DFT results

Within DFT-HSE06, C on Si's site near the interface of SiO2 on the polar faces of 4H-SiC (2.3 Å into the amorphous SiO2 from interface 2, the C face, (000-1), of 4H-SiC against SiO2, at a site bonded to 4 O, Fermi level at the VBM of 4H-SiC, against graphite and Si) (remark: one site in one model; includes a wider rearrangement of the stack; involves a charge that breaks a bond of the interface's own; not converged with the cell's size; not checked against measurements) is found to have a formation energy (charge -1) of 10.26 eV and a formation energy (charge -2) of 12.74 eV.
Al(C2H5)(acac) adsorbed on the Al/Ru-terminated (110) surface of RuAl (acac: acetylacetonate) was studied in rev-vdW-DF2 (remark: this method missed its lab check), where its formation energy (against Al(s), CH4(g), H2O(g) and H2(g)) equals 2.59 eV.
Si_C near the 4H-SiC(0001)/Al2O3 interface (3.2 Å into the 4H-SiC from interface 2, the C face, (000-1), of 4H-SiC against Al2O3, at a site bonded to 4 Si, Fermi level at the VBM of 4H-SiC, against Si and graphite) was studied in DFT-r2SCAN (remark: one site in one model; not checked against measurements), where its formation energy (charge +2) equals 3.63 eV, its formation energy (charge +1) equals 3.41 eV, its formation energy (charge 0) equals 3.55 eV, its formation energy (charge -1) equals 5.91 eV and its formation energy (charge -2) equals 7.46 eV.
CH3CCH2 adsorbed on Al/Cu-terminated θ-CuAl2 (101) slab was studied in optB88-vdW//rev-vdW-DF2 (remark: the same calculation in rev-vdW-DF2 missed its lab check), where its formation energy (against CH4(g) and H2(g)) equals 2.48 eV.